First-principles data

ωB97M-V//ωB97X-D3(BJ) gives the product complex of the gas-phase reaction Hf(CH3)2Cp2 + SiH(NH2)3 → HfH(CH3)2Cp + Si(NH2)3(cyclo[CHCHCHCHCH]) (singlet; second reactant: a molecular model of a hydride on nitride; surface modeled: silicon nitride) (remark: not checked against measurements) a 298 K enthalpy referenced to the isolated reactants of 75.7 kJ mol⁻¹.
PBEsol on r²SCAN geometries gives Cd_i diffusion in tantalum disilicide (P6_222, #180) (remark: not checked against measurements) an activation energy for migration in the [001] direction of 1.15 eV, an activation energy for migration in three dimensions of 1.15 eV and a transition-state solution energy of Cd, highest saddle, vs. elemental bulk Cd of 7.28 eV.
rev-vdW-DF2 predicts that Al(CH3)3 adsorbed on θ-CuAl2(101) (Al/Cu-terminated) (remark: some starts fell apart, so it may be short-lived) has a d_min(Al–Cu), adsorbate Al to surface Cu of 2.46 Å, a d_min(Al_ads-Al_surf) of 2.82 Å, a d_min(C–Al), adsorbate C to surface Al of 2.08 Å and a largest Al-C bond length inside the adsorbate of 2.39 Å.
HSE06 predicts that the Ca_Ga–N_O complex in β-gallium sesquioxide (charge +3, spin 1/2, on the O site with 3 Ga at a mean 1.91 Å and the Ga site with 6 O at a mean 2.00 Å, about C1 symmetry, nucleus: Ga with 4 O at 1.77 to 2.02 Å, 2.6 Å from the atom with the most spin) (remark: the isotropic part lacks core polarization) has a gallium-69 contact hyperfine constant of 60.7 MHz and a b(⁶⁹Ga) (axial hf term, A∥ = a + 2b) of 5.66 MHz.
HSE06-D3(BJ)//r²SCAN+rVV10 gives the etch step (*N)2(*NH)SiCl + HF(g) → (*N)2SiClF + *NH2 (HF breaking the Si-N back bond (to *NH)) on β-Si3N4(0001) with 6.0 Cl and 6.0 NH per nm² (1.50 nm² cell) (remark: not checked against measurements; other bonds change too) a ΔEr for the best of the sites examined (separated reactants to product) of 1.44 eV.
harmonic transition-state theory on RPBE//rev-vdW-DF2 predicts that the reaction Si2Cl6* → SiCl2SiCl3* + Cl* on Ni/Si-terminated NiSi(010) (axes b < a < c) (remark: DFT didn't follow the whole path; the reactant is unbound in this method, so this means little) has a log10 kf(200 °C) in s⁻¹ of 3.5, a log10 kf(300 °C) in s⁻¹ of 5.1 and a log10 kf(400 °C) in s⁻¹ of 6.1.
r²SCAN on HSE06 geometries predicts that the Ga_Al–Cu_i complex in alpha-aluminum(III) oxide (charge +3, spin 1, about C1 symmetry, nucleus: Ga with 6 O at 1.85 to 2.20 Å, part of the defect, 3.78 Å from the atom with the most spin) has a nuclear quadrupole coupling constant (NQCC) of gallium-69 of 17.1 MHz and a net spin within the atom's Voronoi cell of 0.002 electrons.
LAK on r²SCAN geometries gives a Ga atom (bonded to 4 O at 1.83 to 1.89 Å) (the lower in coupling of 2 such) in amorphous gallium-zinc oxide (2:1 Ga:Zn) (defect-free, quenched sample 6) (remark: such values missed their lab check; a learned potential made the glass) a nuclear quadrupole coupling constant C_Q of ⁷¹Ga of 9.3 MHz.